Calculated properties

TiHf₂VO₈ in C222, orthorhombic; HSEsol; net magnetic moment μ 0.08 μ_B/atom